Simulation summary

RPBE predicts that Sn diffusion along the Σ11 (113)[1-10] symmetric tilt grain boundary in fcc Rh (remark: the same calculation in r2SCAN missed its lab check) has an activation energy for diffusion along [1-10] (including any defect formation energy) of 2.14 eV, an activation energy for diffusion along [33-2] (including any defect formation energy) of 2.84 eV, a change in diffusion activation energy from bulk to boundary (direction of lowest activation energy) of -1.03 eV and an activation enthalpy of s·δ·Dgb relative to volume diffusion, lowest-energy direction of -1.30 eV. r²SCAN predicts that diffusion of Mn along the fcc Cu Σ5 (310)[001] symmetric tilt GB (remark: this method missed its lab check) has an activation energy for diffusion along [001] (including any defect formation energy) of 1.42 eV, an activation energy for diffusion along [1-30] (including any defect formation energy) of 1.59 eV, a change in diffusion activation energy from bulk to boundary (direction of lowest activation energy) of -0.47 eV and an activation enthalpy of s·δ·Dgb relative to volume diffusion, lowest-energy direction of -1.03 eV.